Hf3Ti3GeSi2 (space group P31m), Zr substituting for Hf, 1 in 9 by PBEsol => average DOS within approximately ±0.4 eV of the Fermi level 0.683 states/eV per atom
AgPd2Te4 (space group Fd-3m), Na_Ag defect, 1-in-8 replacement by r²SCAN+SOC => average DOS within approximately ±0.4 eV of the Fermi level 0.573 states/eV per atom
AgMgCa2Sr2 (space group P-1) by MS-B86bl => average DOS within approximately ±0.4 eV of the Fermi level 0.929 states/eV per atom
A15 Mo3Pt (space group Pm-3n) by MS-PBEl => average DOS within approximately ±0.4 eV of the Fermi level 1.003 states/eV per atom
La4SbAs2Te (space group P2/m), neutral Va_La defect (next to 3 As, 1 Sb and 2 Te), 32 atoms per supercell by HSE12 => average DOS within approximately ±0.4 eV of the Fermi level 0.128 states/eV per atom
Rh3Pu (space group Pm-3m) by r2SCAN => average DOS within approximately ±0.4 eV of the Fermi level 2.347 states/eV per atom
Cu2CaO3 (space group Pmmn), Ta_Ca defect, 1-in-8 replacement by HSE06 => average DOS within approximately ±0.4 eV of the Fermi level 0.182 states/eV per atom
Fe3Ru3V2 (space group R3m), W_V defect (14-fold site), 1-in-8 replacement by optPBE-vdW => average DOS within approximately ±0.4 eV of the Fermi level 0.885 states/eV per atom, degree of spin polarisation around EF -15.76 %, total spin magnetic moment of the cell 35.2 Bohr magnetons, maximum local spin moment 2.834 Bohr magnetons